DFT results

Within GGA-PBE, the dimolybdenum nitride (11-20) surface (R-3m) (5.8 Å film) is found to have a specific surface energy of 2.56 J/m².
Within PET-OMAD-S (machine-learned potential), the (110) surface of CsCl-type RbBr (Pm-3m) (14.4 Å film) is found to have a specific surface energy of 0.16 J/m².
Within PET-MAD-S 1.6 (machine-learned potential), the (001) surface of LiAg (I41/amd) (7.5 Å film) is found to have a specific surface energy of 0.72 J/m².
the potassium bismuthate (11-20) surface (R-3c) (9.1 Å film) was studied in PET-OMat-S (machine-learned potential), where its specific surface energy equals 0.63 J/m².
the rhombohedral lanthanum oxide fluoride (11-20) surface (8.0 Å film) was studied in GGA-PBE (remark: doubtful: it includes the strain energy of another functional's geometry), where its specific surface energy equals 0.75 J/m².
the Ge2IrNi (010) surface (P2_1/m) (3.6 Å film) was studied in PET-OMat-S (machine-learned potential), where its specific surface energy equals 0.97 J/m².
Within PBEsol+D3(BJ), the Mg2O3Zn (010) surface (Immm) (6.4 Å film) (remark: doubtful: it includes the strain energy of another functional's geometry) is found to have a specific surface energy of 1.63 J/m².
the AgCu2Pt (110) surface (Pmm2) (4.4 Å film) was studied in GGA-PBEsol, where its specific surface energy equals 1.47 J/m².